| compound | space group | system | theory | remark | result |
|---|---|---|---|---|---|
| MoO₂Br* dissociation to MoOBr* and O* on Mo/Si-terminated t-MoSi₂(110) | - | - | optB88-vdW//rev-vdW-DF2 | the same calculation in rev-vdW-DF2 missed its lab check; only an estimate, as no saddle converged | forward barrier E_a,fwd, referenced to the adsorbed reactant 0.32 eV |
| GB diffusion of Nb in the Σ5 (210)[001] symmetric tilt GB of fcc Rh | - | - | RPBE | the same calculation in r2SCAN missed its lab check | activation energy for migration of the Nb–vacancy pair on Rh sites along [001] 1.09 eV; activation energy for migration of the Nb–vacancy pair on Rh sites along [1-20] 1.33 eV; energy barrier for Nb interstitial or interstitialcy migration along [001] 1.12 eV; energy barrier for Nb interstitial or interstitialcy migration along [1-20] 1.37 eV |
| bare GaAs(110) | - | C atom (bonded to 3 H and Pt; C-Pt 2.06 Å; one of 2 alike) of intact adsorbed Pt(MeCp)Me3, coverage 0.74 per nm² | r2SCAN on r2SCAN+rVV10 geometries | partly dissociated, with a bond stretched by over 18%; a charge-transfer final state, so the main line may lie higher | net Bader charge of the core-ionized carbon atom, core-hole charge included -1.05 e; number of electrons gained by the adsorbate on core-hole formation from Bader analysis, which overestimates the charge transfer 0.43 |
| Mg at the Σ7 (321)[-111] symmetric tilt grain boundary in fcc Ir | - | one solute atom per 0.83 nm² | RPBE | the same calculation in r2SCAN missed its lab check | energy change on moving the solute from a substitutional site in bulk Ir to the most stable segregation site -0.20 eV |
| bare Si(111), with adatoms and rest atoms (2×2) | - | C atom (in C2H6Ga; bonded to 3 H and Ga; one of 2 alike) of reacted GaMe3 (split into C2H6Ga (on Si) and CH3 (on Si)), coverage 0.65 per nm² | HSE06 ΔSCF on r2SCAN+rVV10 geometries | not checked against measurements; the real surface's full reconstruction is left out; other products may be lower | C 1s core-level shift relative to C bonded to 3 H and Ga in gas-phase GaMe3 -0.91 eV |
| B_i at the tetragonal MoSi₂(110)/N-terminated WC-type TaN(0001) coincidence-lattice interface | - | one solute atom per 0.71 nm², matched at 4:9 surface cells, rotated by 0.1°, TaN strained by 2.8% and 2.5% | RPBE | the same calculation in r2SCAN missed its lab check; an idealized interface, with no sites tried inside the TaN; the fracture surfaces are metastable | Δ(2γ_int) per solute atom in the Rice-Wang model, solute on the TaN fracture surface (negative = embrittling) -0.36 eV |
| α-cristobalite SiO2(101) with 4.9 single silanols per nm² | - | etch step (*O)3Si(CH3) + Cl(g) → (*O)3Si(CH2•) + HCl(g) (Cl• taking H), 1.63 nm² cell | rev-vdW-DF2//r2SCAN+rVV10 | r2SCAN+rVV10 missed its lab check on barriers; semilocal DFT tends to lower or remove radicals' barriers; without the halogen atom's spin-orbit coupling | ΔE‡ measured from the separated reactants -0.34 eV |
| reaction Si2H6* → 2 SiH3* on Ni-terminated δ-Ni2Si(100) (axes b < a < c) precovered with 5.7 Cl per nm² | - | 1.05 nm² cell | optB88-vdW//rev-vdW-DF2 | the same calculation in rev-vdW-DF2 missed its lab check on clean surfaces' barriers; a lower path, on which other bonds change too, may exist; the clean surface was searched harder than the layer | coverage-induced shift of the transition-state energy from its clean-surface value, both relative to the gas phase 1.76 eV |
| hexagonal elemental ruthenium (Ru) | No. 194 | Mo_Ru + H_i defect complex, 96-site supercell, 4.51 Å apart, sharing 1 host neighbour, H beside 6 Ru | r²SCAN | - | V_rel(pair) − ΣV_rel(isolated defects) -0.1 Å3; max. displacement of a matrix atom 0.05 Å; Mo Bader charge 0.83 e; shortest Mo-Ru interatomic distance 2.62 Å; offset Δr(Mo) from the lattice site 0.01 Å; H Bader charge -0.20 e |
| near-interface arsenic vacancy in the Al₂O₃/In-terminated InAs(001) stack | - | 5.1 Å into the InAs from interface 1, the upper cation-terminated (001) face of InAs against Al2O3, at a site bonded to 4 In | r²SCAN | one site in one model; the same calculation in HSE06 missed its lab check | effective correlation energy U_eff at charge state 0 -0.22 eV; effective correlation energy U_eff at charge state -1 0.58 eV |
| cubic Y2O3 | Ia-3 | Al on Y's site next to Zr on Y's site, charge 0, spin 1/2, on the Y site with 6 O at a mean 2.28 Å and the Y site with 6 O at a mean 2.28 Å, about C1 symmetry | DD-PBE0 on HSE06 geometries | - | total spin population on the Al atoms 0.01 electrons; total spin population on the O atoms 0.38 electrons; total spin population on the Y atoms 0.62 electrons; total spin population on the Zr atoms 0.00 electrons |
| reaction Al(N(CH3)2)2(Me-amd)* → Al(N(CH3)2)(Me-amd)* + N(CH3)2* on Al-terminated Ni2Al3(10-11) | - | Me-amd: N,N'-dimethylacetamidinate | optB88-vdW//rev-vdW-DF2 | the same calculation in rev-vdW-DF2 missed its lab check; the barrier may be far too high, as the path may not begin at the reactant's lowest pose | forward barrier E_a,fwd, referenced to the adsorbed reactant 0.93 eV; E_a,app (from the gas-phase reactant) -2.40 eV |
| surface reaction Pt(CH₃)₂(CO)₂(ads) + H(ads) → Pt(CH₃)(CO)₂(ads) + CH₄(ads) on Pt(111) | - | - | optB88-vdW//rev-vdW-DF2 | the same calculation in rev-vdW-DF2 missed its lab check | ΔE‡ from the separately adsorbed reactants 0.85 eV |
| short-circuited Ru(0001)/Pca2_1-ZrO₂(111)/Ru(0001) heterostructure | - | 6 cation planes thick, hcp Ru strained to fit the film, abrupt single-domain model, polarization counted from cubic fluorite, with 1 O added for each outermost cation at its top interface, polarized toward the top interface, at the interface that the polarization points toward | r2SCAN+rVV10 | not checked against measurements | interplanar distance from the film's interfacial cation layer to the nearest electrode plane 3.41 Å; out-of-plane buckling of the electrode's atomic layer adjacent to the film 0.24 Å; total Bader charge in the interface-side half of the electrode slab 6.76 e/nm²; average Bader charge per O atom in the film's outermost O layer -1.14 e; greatest out-of-plane protrusion of the film's O atoms past its interfacial cation layer 2.20 Å |
| hexagonal La2O3 | P-3m1 | Al on La's site next to Ge on La's site, charge -3, at a 4-fold site of O, C1 symmetry, local vibrational mode: the highest of 4, mainly a stretch of O-Al | r²SCAN | its lab check passed, but had no case like this | harmonic isotopic shift on replacing ¹⁶O with ¹⁸O at a site 1.75 Å from the defect's Al -21.7 cm^-1 |
| pristine CoSi₂(111) terminated by a complete Si–Co–Si triple layer | - | O atom (in Cl2OW; bonded to W, and to Si and Co of the surface) of reacted WOCl4 (split into Cl2OW (on Co and Si), Cl (on Si) and Cl (on Co and Si)), coverage 0.91 per nm² | PBEsol ΔSCF on r2SCAN+rVV10 geometries | its lab check passed, but had no case like this; other products may be lower | O 1s binding energy (referenced to the Fermi level, calibrated to one measured line) 531.01 eV |